Computed values

## interstitial O near the interface of Al2O3 on Al0.25Ga0.75N(0001), 0.9 Å into the amorphous Al2O3 from interface 1, the Ga face, (0001), of Al0.25Ga0.75N against Al2O3, bonded to 3 Al at charge +1, bonded to 3 Al at charge -2
HSE results
remark: one site in one model; the defect moves or rebonds away from this site; its depth differs with its charge
total spin magnetisation in charge state +1: 1 μ_B
shortest bond length of the O atom, to Al, charge state +1: 1.764 Å
IAO charge on the oxygen atom (q = +1): -0.87 e
largest local magnetic moment by Hirshfeld analysis, on N, charge state +1: 0.68 μ_B

## V_O near the HfSiO4/Si(001) interface, within the amorphous HfSiO4 layer adjoining the upper (001) silicon surface, at a distance of 0.8 Å from interface 1, 2 Si in the site's first shell
HSE results
remark: one site in one model
total spin magnetisation in charge state +1: 1 μ_B
shortest Si–Si internuclear distance across the vacancy with defect charge q = +1: 4.29 Å
largest local magnetic moment by Hirshfeld analysis, on Si, charge state +1: 0.59 μ_B

## Zn-on-Hf substitutional defect near the amorphous HfO2/amorphous InGa3Zn2O8 heterointerface, 1.3 Å deep in the a-HfO2 layer measured from interface 2, bonded to 6 O
HSE results
remark: one site in one model
total spin magnetisation in charge state 0: 2 μ_B
shortest bond length of the Zn atom, to O, charge state 0: 1.991 Å
IAO charge on the zinc atom (q = 0): 1.53 e
largest local magnetic moment by Hirshfeld analysis, on O, charge state 0: 0.71 μ_B

## O vacancy with added N near the interface of SiO2 on the polar faces of 4H-SiC, 0.7 Å into a-SiO2 from interface 2 (a-SiO2 on C-face (000-1) 4H-SiC)
HSE results
remark: one site in one model
total spin magnetisation in charge state +1: 0.00 μ_B
shortest bond length of the N atom, to C, charge state +1: 1.316 Å
IAO charge on the nitrogen atom (q = +1): -0.55 e

## V_O + N near the interface of m-HfO2(001) on amorphous SiO2, 0.5 Å from interface 2 in m-HfO2
HSE results
remark: one site in one model
total spin magnetisation in charge state 0: 1 μ_B
shortest bond length of the N atom, to Si, charge state 0: 1.763 Å
IAO charge on the nitrogen atom (q = 0): -0.74 e
largest local magnetic moment by Hirshfeld analysis, on N, charge state 0: 0.74 μ_B

## Si dangling bond (backed by two O and one Si) with added CH3 near the interface of SiO2 on Si(001) (model 2), 0.9 Å into the a-SiO2 from interface 1
HSE results
remark: one site in one model; its depth differs with its charge
total spin magnetisation in charge state 0: 0.00 μ_B

## H interstitial close to the Si(111)/Si3N4 interface, bonded to 2 Si (charge +1) or 1 Si (charge -1), 4.1 Å into Si from interface 2
HSE results
remark: one site in one model
total spin magnetisation in charge state +1: 0.00 μ_B
shortest bond length of the H atom, to Si, charge state +1: 1.621 Å
IAO charge on the hydrogen atom (q = +1): -0.13 e

## O vacancy near the interface of SiO2 on Si-strained Si0.75Ge0.25(110), 4.3 Å deep in the a-SiO2 layer measured from interface 1, bonded to 2 Si
HSE results
remark: one site in one model
total spin magnetisation in charge state 0: 0.00 μ_B
shortest Si–Si internuclear distance across the vacancy with defect charge q = 0: 2.42 Å